Simulation summary

- OH-terminated α-cristobalite SiO2(101) bearing 4.9 single Si–OH groups per square nanometer, surface O atom (bonded to Si, and to Al of the adsorbate; 0.3 Å below the adsorbate-free surface's top heavy atom) beside the adsorbed product of the step O-AlMe2* + H → O-AlMe* + CH4 (earlier: AlMe3 monomer binds at O-H and loses Me as CH4), θ = 0.61 nm⁻²: r²SCAN on r²SCAN+rVV10 geometries (remark: the product may have lower forms) Bader effective charge of oxygen in the ground state -1.64 e, atoms-in-molecules (AIM) charge on O with the core vacancy present and its charge counted -0.92 e